First-principles data

Q: What does HSE06 give for Sr5Ag in P4/mmm?
A: The mean atomic volume is 47.7 Å³ per atom.

Q: What does HSE06 give for strontium molybdenum oxide (Sr$_3$MoO$_6$) in C2/m (uniaxial strain ∥ [010]: -0.75%)?
A: The mean atomic volume is 14.7 Å³ per atom.